| formula | symmetry | experimental value | functional | result |
|---|---|---|---|---|
| KEuGeS₄ | P2₁, No. 4 | band gap = 1.71 eV (monoclinic) | HSE06 hybrid DFT | theoretical band gap E_g 0.78 eV |
| La6Mg23Ir | Fm-3m | - | r2SCAN meta-GGA | absorption cross section per particle volume (C_abs/V) for a small sphere immersed in water, 400 to 700 nm 18 μm²/μm³; absorption cross section per particle volume (C_abs/V) for a small sphere immersed in water, 700 to 1350 nm 3.6 μm²/μm³ |
| BaFe₂Al₃ | Cmcm, No. 63 | - | r2SCAN meta-GGA | (ρλ)_max (worst transport axis) 51.0 ×10⁻¹⁶ Ω m² |
| YAuGa4 | Cmcm | - | r2SCAN meta-GGA | average QTAIM atomic volume of Y 16.4 Å3; average QTAIM atomic volume of Au 23.8 Å3; average QTAIM atomic volume of Ga 18.3 Å3 |
| Hf6CoSb2 | P-62m | - | r2SCAN meta-GGA | ħω_p 3.36 eV; square root of the mean-square Fermi velocity 4.05 ×10⁵ m/s; electrical resistivity times electron MFP 17.9 ×10⁻¹⁶ Ω m²; min. plasma freq. 1.66 eV; maximum Drude plasma frequency 5.32 eV; resistivity–mean free path product along the best axis 7.27 ×10⁻¹⁶ Ω m² |
| La5Cu4GaAl15 | I4mm | - | r2SCAN meta-GGA | gallium 4s occupation number per atom 1.0; gallium 4s band centre (filled states only, Fermi level at zero) -7.45 eV; gallium 4p occupation number per atom 2.3; gallium 4p band centre (filled states only, Fermi level at zero) -3.38 eV; aluminum 3p occupation number per atom 2.2; aluminum 3p band centre (filled states only, Fermi level at zero) -3.11 eV |
| TlAgZrCl6 | P-31c | - | r2SCAN + SOC | E_g (r2SCAN+SOC) 2.45 eV |
| YMo₂Fe₅Co₅ | P1̄, No. 2 | - | r2SCAN meta-GGA | V_zz(Y) 0.86 ×10²¹ V/m²; η_Q(Y) 0.74; V_zz(Mo) -5.54 ×10²¹ V/m²; η_Q(Mo) 0.75; absolute value of eQV_zz/h at the molybdenum nucleus 2.95 MHz; highest zero-field quadrupole resonance frequency of the Mo nuclei 0.813 MHz |